Calculated properties

Sr2CuCrO3S [P4/nmm]
functional: r2SCAN
V/N: 14.6 A^3/atom

RuCoO<sub>4</sub> [Cmmm]
functional: r2SCAN
shear elastic modulus: 130.2 GPa
elastic modulus (E): 337 GPa

SnTi<sub>3</sub>O<sub>8</sub> [Cmmm]
functional: r2SCAN+U+rVV10
crystal density: 5.00 g/cm3
energy relative to competing phases: 26 meV atom⁻¹

VAl<sub>2</sub>O<sub>5</sub> [C2/c]
functional: r2SCAN+U
magnetization M: 0.00 μB/atom

(111)-oriented cubic Ti<sub>2</sub>C surface
functional: r2SCAN
work function: 4.59 eV

In<sub>3</sub>AgAs<sub>2</sub>Te<sub>2</sub> [P-4m2]
functional: r2SCAN+rVV10
incompressibility: 52 GPa

(112)-oriented Pt<sub>2</sub>Rh<sub>4</sub>Ce<sub>2</sub>B surface [P4/mmm]
functional: r2SCAN
surface energy γ: 1.72 J m⁻²

K<sub>2</sub>P<sub>2</sub>S<sub>6</sub> [Immm]
functional: r2SCAN
magnetization M: 0.00 μB/atom

pyrochlore Sc<sub>2</sub>Si<sub>2</sub>O<sub>7</sub>
functional: GW (G0W0@r2SCAN)
calculated E<sub>gap</sub>: 6.78 eV

K2HgGeSe4 [I-42m]
functional: r2SCAN
magnetization M: 0.00 μB/atom

MoHoB<sub>4</sub> [Pbam]
functional: HSE06, without spin-orbit coupling
remark: 4f levels left out
calculated cell absorber E<sub>g</sub>: 0.51 eV

Zn<sub>4</sub>Ag<sub>2</sub>Sr<sub>9</sub>O<sub>14</sub> [C2/m]
functional: HSE06
calculated E<sub>gap</sub>: 3.52 eV